Calculations on H_O in a-SnZnO (Sn:Zn = 1:2) with DD-PBE0 (remark: a learned potential made the glass; not checked against measurements; leaves out levels buried in the valence band; some of its traps are shallow in r2SCAN, and may ionise in a larger cell) yield an inter-site standard deviation of the occupied defect-state Kohn-Sham eigenvalue, charge -1 of 0.56 eV. Calculations on interstitial H in amorphous In-Mg oxide (In:Mg = 5:1) with HSE06 (relaxed in HSE06) (remark: a learned potential made the glass; not checked against measurements; leaves out levels buried in the valence band; some of its traps are shallow in r2SCAN, and may ionise in a larger cell) yield a σ(εKS) of the filled defect level over sites, charge -1, OH group with two trapped electrons nearby of 0.33 eV. With HSE06, we obtain for H_O (one H on an O site) in amorphous In-Sn-Zn oxide with In:Sn:Zn = 4:1:1 (remark: a learned potential made the glass; not checked against measurements; leaves out levels buried in the valence band; some of its traps are shallow in r2SCAN, and may ionise in a larger cell) an inter-site standard deviation of the occupied defect-state Kohn-Sham eigenvalue, charge -1 of 0.59 eV. With HISS, we obtain for oxygen vacancy in amorphous mixed In–Sn oxide, metal ratio In:Sn = 9:1 (remark: a learned potential made the glass; leaves out levels buried in the valence band; some of its traps are shallow in r2SCAN, and may ionise in a larger cell) an inter-site standard deviation of the occupied defect-state Kohn-Sham eigenvalue, charge 0 of 0.45 eV. With HSE06 (relaxed in HSE06), we obtain for oxygen vacancy in amorphous mixed In–Sn oxide, metal ratio In:Sn = 1:1 (remark: a learned potential made the glass; probably too shallow; leaves out levels buried in the valence band; some of its traps are shallow in r2SCAN, and may ionise in a larger cell) an inter-site standard deviation of the occupied defect-state Kohn-Sham eigenvalue, charge 0 of 0.28 eV. Calculations on a single H trapped in an O vacancy in amorphous In2O3 (150-atom models) with HSE06 (remark: a learned potential made the glass; not checked against measurements; leaves out levels buried in the valence band; some of its traps are shallow in r2SCAN, and may ionise in a larger cell) yield an inter-site standard deviation of the occupied defect-state Kohn-Sham eigenvalue, charge -1 of 0.25 eV.